First-principles data

Task: estimate the r2SCAN + spin-orbit coupling result for electrons in LuBiO4 (P2/c) (remark: The undoped crystal's own electrons and holes change the coefficient by 10 μV/K or more up to 10¹⁸ per cm³ at 900 K, and the second set's often at heavier doping and lower temperature too. Those values hang on the gap, and on giving electrons and holes the same relaxation time. r2SCAN usually makes a gap too narrow. HSE06 gives these bands a gap of 2.06 eV).
Answer: thermopower at 300 K for a doping level of 1e+18 cm⁻³ -347 μV/K, thermopower at 300 K for a doping level of 1e+19 cm⁻³ -164 μV/K and thermopower at 300 K for a doping level of 1e+20 cm⁻³ -49 μV/K

Task: estimate the HSE06 + spin-orbit coupling result for electrons in SrCa3O4 (Pm-3m).
Answer: thermopower at 300 K for a doping level of 1e+18 cm⁻³ -526 μV/K, thermopower at 300 K for a doping level of 1e+19 cm⁻³ -329 μV/K, thermopower at 300 K for a doping level of 1e+20 cm⁻³ -149 μV/K and thermopower at 300 K for a doping level of 1e+21 cm⁻³ -38 μV/K

Task: estimate the r2SCAN + spin-orbit coupling result for holes in AgAlSiO4 (I-4) (remark: The holes are so heavy that they may hop rather than move in bands, which the calculation assumes).
Answer: thermopower at 300 K for a doping level of 1e+18 cm⁻³ 792 μV/K, thermopower at 300 K for a doping level of 1e+19 cm⁻³ 594 μV/K, thermopower at 300 K for a doping level of 1e+20 cm⁻³ 396 μV/K and thermopower at 300 K for a doping level of 1e+21 cm⁻³ 205 μV/K

Task: estimate the HSE06 + spin-orbit coupling result for holes in MgZnSnSe4 (I-4).
Answer: thermopower at 300 K for a doping level of 1e+18 cm⁻³ 489 μV/K, thermopower at 300 K for a doping level of 1e+19 cm⁻³ 302 μV/K, thermopower at 300 K for a doping level of 1e+20 cm⁻³ 157 μV/K and thermopower at 300 K for a doping level of 1e+21 cm⁻³ 60 μV/K

Task: estimate the HSE06 + spin-orbit coupling result for hole transport in LuAuSi (No. 187).
Answer: thermopower at 300 K for a doping level of 1e+18 cm⁻³ -9 μV/K, thermopower at 300 K for a doping level of 1e+19 cm⁻³ -9 μV/K, thermopower at 300 K for a doping level of 1e+20 cm⁻³ -6 μV/K and thermopower at 300 K for a doping level of 1e+21 cm⁻³ 0 μV/K

Task: estimate the r2SCAN + spin-orbit coupling result for electron transport in ordered Cd0.5Zn0.5Se (No. 8).
Answer: thermopower at 300 K for a doping level of 1e+18 cm⁻³ -218 μV/K and thermopower at 300 K for a doping level of 1e+19 cm⁻³ -74 μV/K

Q: What does HSE06 + spin-orbit coupling give for electron transport in AuInSnS3 (No. 63)?
A: The thermopower at 300 K for a doping level of 1e+18 cm⁻³ is -538 μV/K, the thermopower at 300 K for a doping level of 1e+19 cm⁻³ is -342 μV/K, the thermopower at 300 K for a doping level of 1e+20 cm⁻³ is -157 μV/K and the thermopower at 300 K for a doping level of 1e+21 cm⁻³ is -42 μV/K.

Task: estimate the r2SCAN + spin-orbit coupling result for hole transport in B2 silver fluoride (remark: The undoped crystal's own electrons and holes change the coefficient by 10 μV/K or more up to 10²¹ per cm³ at 300 K, up to 10²¹ at 600 K and up to 10²¹ at 900 K, and the second set's often at heavier doping and lower temperature too. Those values, of which some even have their sign reversed, hang on the overlap, and on giving electrons and holes the same relaxation time. r2SCAN can close a real gap. HSE06 gives these bands a gap of 1.18 eV).
Answer: thermopower at 300 K for a doping level of 1e+18 cm⁻³ -22 μV/K, thermopower at 300 K for a doping level of 1e+19 cm⁻³ -18 μV/K, thermopower at 300 K for a doping level of 1e+20 cm⁻³ 29 μV/K and thermopower at 300 K for a doping level of 1e+21 cm⁻³ 135 μV/K

Q: What does r2SCAN + spin-orbit coupling give for hole transport in LiBaGe2 (No. 62) (remark: The undoped crystal's own electrons and holes change the coefficient by 10 μV/K or more up to 10²¹ per cm³ at 300 K, up to 10²¹ at 600 K and up to 10²¹ at 900 K, and the second set's often at heavier doping and lower temperature too. Those values hang on the overlap, and on giving electrons and holes the same relaxation time. r2SCAN can close a real gap. HSE06 gives these bands no gap)?
A: The thermopower at 300 K for a doping level of 1e+18 cm⁻³ is 1 μV/K, the thermopower at 300 K for a doping level of 1e+19 cm⁻³ is 1 μV/K, the thermopower at 300 K for a doping level of 1e+20 cm⁻³ is 1 μV/K and the thermopower at 300 K for a doping level of 1e+21 cm⁻³ is 0 μV/K.

Q: What does HSE06 + spin-orbit coupling give for electron transport in PtIn8O8 (No. 225)?
A: The thermopower at 300 K for a doping level of 1e+18 cm⁻³ is -259 μV/K, the thermopower at 300 K for a doping level of 1e+19 cm⁻³ is -98 μV/K and the thermopower at 300 K for a doping level of 1e+20 cm⁻³ is -26 μV/K.

Task: estimate the HSE06 + spin-orbit coupling result for hole transport in BaSrMgSi2O7 (No. 4) (remark: The holes are so heavy that they may hop rather than move in bands, which the calculation assumes).
Answer: thermopower at 300 K for a doping level of 1e+18 cm⁻³ 763 μV/K, thermopower at 300 K for a doping level of 1e+19 cm⁻³ 564 μV/K, thermopower at 300 K for a doping level of 1e+20 cm⁻³ 366 μV/K and thermopower at 300 K for a doping level of 1e+21 cm⁻³ 170 μV/K

Q: What does r2SCAN + spin-orbit coupling give for electron transport in Dion–Jacobson layered perovskite rubidium calcium tantalate?
A: The thermopower at 300 K for a doping level of 1e+18 cm⁻³ is -434 μV/K, the thermopower at 300 K for a doping level of 1e+19 cm⁻³ is -236 μV/K and the thermopower at 300 K for a doping level of 1e+20 cm⁻³ is -59 μV/K.